According to PET-OMat-S (machine-learned potential), Fe₃PtNi₃ in R3m (+1.2% (0001) biaxial strain) has an average volume per atom of 12.3 Å^3/atom.

According to GGA-PBE, NiAg in R-3m (+3% (11-20) biaxial strain) has an ε_zz (z normal to the (11-20) plane) of -2.099 %.

According to AM05, KNbWO₆ in Imma has a calculated energy band gap of 2.74 eV.

According to GGA-PBEsol, Bi7Br3 in C2/m (at 2 GPa) has a distance from bromine to the furthest atom in its first coordination sphere of 3.228 angstrom and a volumetric change of -5.035 %.

According to GGA-PBEsol, rock-salt TiN in Fm-3m has a D_calc of 5.532 g/cc, an average nearest-neighbor distance of 2.102 angstrom, an a-axis lattice constant of 4.204 angstrom and an avg. NN distance at the Ti site (6 neighbors) of 2.102 angstrom. As measured, it has a density of 5.43 g/cm³ (face-centred cubic) and a = 4.24 Å (fcc, bulk).

At the GGA-PBEsol level, Ba2TiRuO6 in Fm-3m shows a heat of formation of -2.57 eV atom⁻¹.

At the GGA-PBEsol level, PtNi3 in Pmmm (+0.8% uniaxial strain along [010]) shows a total magnetic moment per atom of 0.58 μB/atom. Experiment gives unstrained Ni0.75Pt0.25 (alloy) a saturation moment per atom of 0.44 μB.

At the r²SCAN level, Ga₆P₂AsSb₃ in Pmm2 (remark: without LO-TO splitting) shows an ω_max(Γ) of 338 cm⁻¹.

At the LDA level, zinc-blende GaSb in F-43m ([111] axis strained uniaxially by +2%) shows an average volume per atom of 28.5 Å^3/atom.

At the GGA-PBEsol level, Co₂PtNiGe₈ in C2/m (+0.8% (001) biaxial strain) shows a calculated energy band gap of 0.00 eV.

At the GGA-PBE level, RuCoPdNi in Pmmm (on the lattice of FeCoPdNi) shows a Fermi velocity averaged over the Fermi surface of 2.567 10⁵ m/s, a DOS spin polarization near E_F of -14.18 % and a max. atomic spin moment m_s of 1.603 μB.

At the GGA-PBE level, CaCu₂O₂ in I4₁/amd (+2% (001) biaxial strain) shows an a-axis lattice constant of 5.445 angstrom, a length of lattice vector c of 9.375 angstrom, a D_calc of 4.760 g/cc, an average nearest-neighbor distance of 1.935 angstrom, a minimum first-shell distance around Cu of 1.856 angstrom and a distance from copper to the furthest atom in its first coordination sphere of 1.856 angstrom.

At the PBE+SOC level, a two-dimensional structure of SnGe₃Se₄ (+1.6% in-plane biaxial strain) shows a directionally averaged hole effective mass (harmonic mean) of 0.286 m_e.

At the GGA-PBEsol level, Sr₄Cl₅F₃ in P-43m (lattice parameters set to Ca₄Cl₅F₃ values) shows a m_e* of 0.60 m_e.

According to RPBE, Sc₂In₃Ga₃O₁₂ in R3 (remark: doubtful: it includes the strain energy of another functional's geometry) has a heat of formation of -1.94 eV atom⁻¹.

At the GGA-PBE level, ScCuS₂ in P3m1 (at a pressure of 3 GPa) shows a volumetric change of -3.236 %.

According to PBE+D3(BJ), SnSSe in P2₁/m (+1.6% (100) biaxial strain) has a distance from tin to the furthest atom in its first coordination sphere of 2.735 angstrom and an ε_zz (z normal to the (100) plane) of -1.894 %.

At the GGA-PBEsol level, CsZnCl₃ in R-3m shows a m_e* of 0.45 m_e.

According to r²SCAN, IrCo₃Si₄ in R3 (remark: without LO-TO splitting) has an ω_max(Γ) of 435 cm⁻¹.

At the LDA level, ScSbSe₂Te in R3m (remark: without LO-TO splitting) shows an ω_max(Γ) of 261 cm⁻¹.

According to GFN1-xTB (tight binding), rock-salt GaAs (lattice parameters set to AlAs values) has a polycrystalline longitudinal elastic wave velocity v_l of 5.141 km/s, a S-wave velocity of the polycrystalline material of 2.249 km/s and an elastic-constant Debye temperature T_D of 296.6 K. Experiment gives unstrained GaAs (F-43m) a longitudinal speed of sound of 5.15 km/s (acoustic velocity for backward Brillouin scattering) and a transverse speed of sound of 3.35 km/s (300 K). Experiment gives unstrained GaAs (zincblende, F-43m) a Debye temperature of 345 K (0 K, from elastic constants).

At the MACE-MPA-0 (machine-learned potential) level, Pb7CaZr8O24 in Pm-3m (remark: without LO-TO splitting) shows an ω_max(Γ) of 800 cm⁻¹.

According to GGA-PBEsol, Na3B2Ta2NbO12 in Amm2 has a calculated lowest direct bandgap of 2.411 eV.

At the B3LYP level, Hf₃ZrO₈ in C2/c shows a calculated energy band gap of 6.37 eV.

According to GGA-PBE, Ti₂SiGe in C2/m has a softest optical mode frequency at q = 0 (negative if unstable) of 37.58 cm⁻¹.

According to r²SCAN, AlBN₂ in P-6m2 has a calculated lowest direct bandgap of 2.938 eV.

At the GGA-PBE level, YGaO3 in R-3c shows a directionally averaged hole effective mass (harmonic mean) of 1.182 m_e.

According to HSE, Cu2CoSiS4 in I-42m has a max. atomic spin moment m_s of 2.445 μB.

At the SCAN level, W₃Mo₂ in Fmmm (-3% (001) biaxial strain, out-of-plane dimension fixed) shows a D(E) averaged from about 0.2 eV below to about 0.2 eV above E_F of 0.481 states/eV per atom.

At the r²SCAN level, BeGeCTe in I2₁2₁2₁ shows a distance from tellurium to the furthest atom in its first coordination sphere of 2.593 angstrom.

At the r²SCAN level, In₂Al₃NSb₄ in R3m (remark: doubtful: it includes the strain energy of another functional's geometry) shows a heat of formation of -0.04 eV atom⁻¹.

According to PBE+U, CoZnO₂ in P3m1 (remark: not the ground state) has a max. atomic spin moment m_s of 2.606 μB.